First-principles data

filled skutterudite CaRu₄As₁₂ by r²SCAN → magnetic moment 0.00 μ_B/atom
hexagonal Bi₃Cd₅O₁₂ (space group No. 189) by r²SCAN → magnetic moment 0.00 μ_B/atom
tetragonal BaPd₂As₂ (space group No. 123) by r²SCAN → magnetic moment 0.00 μ_B/atom
HfTa2C2 (space group Immm) by r²SCAN → magnetic moment 0.00 μ_B/atom
monoclinic Sc₃SiS₂ (space group No. 12) by r²SCAN+rVV10 → magnetic moment 0.00 μ_B/atom
trigonal Ca₇ZnTi₈Te₈O₄₈ (space group No. 149) by r²SCANh → magnetic moment 0.00 μ_B/atom
monoclinic Ba₂Ir₃O₁₀ (space group No. 12) by r²SCAN → magnetic moment 0.00 μ_B/atom
MnTiO3 (space group R3c) by r²SCAN+U → magnetic moment 0.00 μ_B/atom
Sc10Ga3Sb3 (space group Pmm2) by r²SCAN → magnetic moment 0.00 μ_B/atom
SrZnB2O5 (space group C2) by HSE → magnetic moment 0.00 μ_B/atom
cubic Eu₃InO (space group No. 221) by r²SCAN (remark: the magnetic order is undecided) → magnetic moment 4.25 μ_B/atom
calcium metagermanate perovskite (space group No. 62) by HSE → magnetic moment 0.00 μ_B/atom